DFT results

We ran r2SCAN on orthorhombic Al6FeRh5 (#71) and found that its orbital-resolved DOS at EF for Fe 3d (eV⁻¹ per Fe atom) is 0.45, its orbital-resolved DOS at EF for Rh 4d (eV⁻¹ per Rh atom) is 0.20 and its orbital-resolved DOS at EF for Al 3p (eV⁻¹ per Al atom) is 0.077.
We ran r2SCAN on ScVNi2Sn2 (Pmn21) and found that its electron DOS mass mde is 2.3 m₀, its electron effective density of states (Nc) at room temperature is 8.7e+19 per cm³, its ΔE to next CB is 0.00 eV, its valence-band hole effective mass is 1.6 m₀, its m*_DOS,h is 2.4 m₀ and its effective DOS Nv (T = 300 K) is 9.1e+19 per cm³.
When orthorhombic Ni2S2Sc7 (#44) is calculated with r2SCAN, the volume per atom is 19 A^3/atom.
When VRu2Ir6 (C2/m) is calculated with r2SCAN, the reflectivity (450 nm) is 72 %, the reflectivity (550 nm) is 73 %, the reflectivity (633 nm) is 74 % and the reflectivity (650 nm) is 74 %.